Calculated properties

## vapor-phase exchange reaction [Sc(N(CH$_3$)$_2$)3] + Al(CH$_3$)$_3$ → [Sc(N(CH$_3$)$_2$)2(CH$_3$)] + [Al(N(CH$_3$)$_2$)(CH$_3$)$_2$]
collision-limit rate theory on PBE0-D3(BJ)//ωB97X-D3(BJ) results
remark: not checked against measurements; no saddle was found, and the real rate may be far lower; the pair may be trapped as a complex
log10 of an upper bound on the rate constant in cm³ molecule⁻¹ s⁻¹ (100 °C, high-pressure limit): -11.6
log10 of an upper bound on the rate constant in cm³ molecule⁻¹ s⁻¹ (200 °C, high-pressure limit): -11.0
log10 of an upper bound on the rate constant in cm³ molecule⁻¹ s⁻¹ (300 °C, high-pressure limit): -10.6
log10 of an upper bound on the rate constant in cm³ molecule⁻¹ s⁻¹ (400 °C, high-pressure limit): -10.3

## the gas-phase protolysis Al(CH3O)F2 + CH3OH → Al(CH3O)2F + HF
collision-limit rate theory on r2SCAN-D4//ωB97X-D3(BJ) results
remark: the same calculation in ωB97M-V missed its lab check on rates; no saddle was found, and the real rate may be far lower; the pair may be trapped as a complex
log10 of an upper bound on the rate constant in cm³ molecule⁻¹ s⁻¹ (100 °C, high-pressure limit): -16.7
log10 of an upper bound on the rate constant in cm³ molecule⁻¹ s⁻¹ (200 °C, high-pressure limit): -15.4
log10 of an upper bound on the rate constant in cm³ molecule⁻¹ s⁻¹ (300 °C, high-pressure limit): -14.5
log10 of an upper bound on the rate constant in cm³ molecule⁻¹ s⁻¹ (400 °C, high-pressure limit): -13.8

## bimolecular gas-phase abstraction step GeH$_3$ + TiCl$_4$ → GeH$_3$Cl + TiCl$_3$
collision-limit rate theory on PBE0-D3(BJ)//ωB97X-D3(BJ) results
remark: not checked against measurements; no saddle was found, and the real rate may be far lower
log10 of an upper bound on the rate constant in cm³ molecule⁻¹ s⁻¹ (100 °C, high-pressure limit): -9.5
log10 of an upper bound on the rate constant in cm³ molecule⁻¹ s⁻¹ (200 °C, high-pressure limit): -9.5
log10 of an upper bound on the rate constant in cm³ molecule⁻¹ s⁻¹ (300 °C, high-pressure limit): -9.4
log10 of an upper bound on the rate constant in cm³ molecule⁻¹ s⁻¹ (400 °C, high-pressure limit): -9.4

## homogeneous gas reaction ScBr$_3$ + SiF$_2$ → Sc(SiBrF$_2$)Br$_2$ (bond insertion)
collision-limit rate theory on ωB97M-V//ωB97X-D3(BJ) results
remark: this method missed its lab check on rates; no saddle was found, and the real rate may be far lower; a species has a lower isomer; one step's saddle wasn't found in DFT; may be far slower at low pressure; the bond is only partly broken in the product
log10 of an upper bound on the rate constant in cm³ molecule⁻¹ s⁻¹ (100 °C, high-pressure limit): -9.5
log10 of an upper bound on the rate constant in cm³ molecule⁻¹ s⁻¹ (200 °C, high-pressure limit): -9.5
log10 of an upper bound on the rate constant in cm³ molecule⁻¹ s⁻¹ (300 °C, high-pressure limit): -9.4
log10 of an upper bound on the rate constant in cm³ molecule⁻¹ s⁻¹ (400 °C, high-pressure limit): -9.5

## protonolysis reaction ScCl$_3$(g) + CH$_3$OH(g) → Sc(CH$_3$O)Cl$_2$(g) + HCl(g)
collision-limit rate theory on PBE0-D3(BJ)//ωB97X-D3(BJ) results
remark: the same calculation in ωB97M-V missed its lab check on rates; no saddle was found, and the real rate may be far lower; the pair may be trapped as a complex
log10 of an upper bound on the rate constant in cm³ molecule⁻¹ s⁻¹ (100 °C, high-pressure limit): -11.4
log10 of an upper bound on the rate constant in cm³ molecule⁻¹ s⁻¹ (200 °C, high-pressure limit): -11.0
log10 of an upper bound on the rate constant in cm³ molecule⁻¹ s⁻¹ (300 °C, high-pressure limit): -10.8
log10 of an upper bound on the rate constant in cm³ molecule⁻¹ s⁻¹ (400 °C, high-pressure limit): -10.6

## gas-phase formation of WH$_3$(O)Cl and BH$_2$Cl from WH$_2$(O)Cl$_2$ and BH$_3$ via ligand exchange
collision-limit rate theory on PBE0-D3(BJ)//ωB97X-D3(BJ) results
remark: not checked against measurements; no saddle was found, and the real rate may be far lower
log10 of an upper bound on the rate constant in cm³ molecule⁻¹ s⁻¹ (100 °C, high-pressure limit): -9.4
log10 of an upper bound on the rate constant in cm³ molecule⁻¹ s⁻¹ (200 °C, high-pressure limit): -9.3
log10 of an upper bound on the rate constant in cm³ molecule⁻¹ s⁻¹ (300 °C, high-pressure limit): -9.2
log10 of an upper bound on the rate constant in cm³ molecule⁻¹ s⁻¹ (400 °C, high-pressure limit): -9.2

## gas-phase ligand exchange Sc(N(CH3)2)3 + Zn(C2H5)2 → Sc(N(CH3)2)2(C2H5) + Zn(N(CH3)2)(C2H5)
collision-limit rate theory on r2SCAN-D4//ωB97X-D3(BJ) results
remark: not checked against measurements; no saddle was found, and the real rate may be far lower
log10 of an upper bound on the rate constant in cm³ molecule⁻¹ s⁻¹ (100 °C, high-pressure limit): -18.4
log10 of an upper bound on the rate constant in cm³ molecule⁻¹ s⁻¹ (200 °C, high-pressure limit): -16.2
log10 of an upper bound on the rate constant in cm³ molecule⁻¹ s⁻¹ (300 °C, high-pressure limit): -14.8
log10 of an upper bound on the rate constant in cm³ molecule⁻¹ s⁻¹ (400 °C, high-pressure limit): -13.8

## the gas-phase ligand exchange ZrCl4 + In(CH3)3 → Zr(CH3)Cl3 + In(CH3)2Cl
collision-limit rate theory on PBE0-D3(BJ)//ωB97X-D3(BJ) results
remark: not checked against measurements; no saddle was found, and the real rate may be far lower
log10 of an upper bound on the rate constant in cm³ molecule⁻¹ s⁻¹ (100 °C, high-pressure limit): -12.1
log10 of an upper bound on the rate constant in cm³ molecule⁻¹ s⁻¹ (200 °C, high-pressure limit): -11.4
log10 of an upper bound on the rate constant in cm³ molecule⁻¹ s⁻¹ (300 °C, high-pressure limit): -10.9
log10 of an upper bound on the rate constant in cm³ molecule⁻¹ s⁻¹ (400 °C, high-pressure limit): -10.6

## gas-phase formation of ScH$_3$ and AlH$_2$Br from ScH$_2$Br and AlH$_3$ via ligand exchange
collision-limit rate theory on ωB97M-V//ωB97X-D3(BJ) results
remark: not checked against measurements; no saddle was found, and the real rate may be far lower; the pair may be trapped as a complex
log10 of an upper bound on the rate constant in cm³ molecule⁻¹ s⁻¹ (100 °C, high-pressure limit): -18.8
log10 of an upper bound on the rate constant in cm³ molecule⁻¹ s⁻¹ (200 °C, high-pressure limit): -16.7
log10 of an upper bound on the rate constant in cm³ molecule⁻¹ s⁻¹ (300 °C, high-pressure limit): -15.4
log10 of an upper bound on the rate constant in cm³ molecule⁻¹ s⁻¹ (400 °C, high-pressure limit): -14.5

## gas-phase protolysis Co(tmeda)Cl2 + HN(CH3)2 → Co(N(CH3)2)(tmeda)Cl + HCl, tmeda: tetramethylethylenediamine
collision-limit rate theory on PBE0-D3(BJ)//ωB97X-D3(BJ) results
remark: the same calculation in ωB97M-V missed its lab check on rates; no saddle was found, and the real rate may be far lower
log10 of an upper bound on the rate constant in cm³ molecule⁻¹ s⁻¹ (100 °C, high-pressure limit): -29.2
log10 of an upper bound on the rate constant in cm³ molecule⁻¹ s⁻¹ (200 °C, high-pressure limit): -25.3
log10 of an upper bound on the rate constant in cm³ molecule⁻¹ s⁻¹ (300 °C, high-pressure limit): -22.7
log10 of an upper bound on the rate constant in cm³ molecule⁻¹ s⁻¹ (400 °C, high-pressure limit): -20.8

## the gas-phase ligand exchange WO2Cl2 + Al(N(CH3)2)3 → WO2(N(CH3)2)Cl + Al(N(CH3)2)2Cl
collision theory for hard spheres 5 Å across results
remark: not checked against measurements; no saddle was found, and the real rate may be far lower; the pair may be trapped as a complex
log10 of an upper bound on the rate constant in cm³ molecule⁻¹ s⁻¹ (100 °C, high-pressure limit): -9.7
log10 of an upper bound on the rate constant in cm³ molecule⁻¹ s⁻¹ (200 °C, high-pressure limit): -9.6
log10 of an upper bound on the rate constant in cm³ molecule⁻¹ s⁻¹ (300 °C, high-pressure limit): -9.6
log10 of an upper bound on the rate constant in cm³ molecule⁻¹ s⁻¹ (400 °C, high-pressure limit): -9.5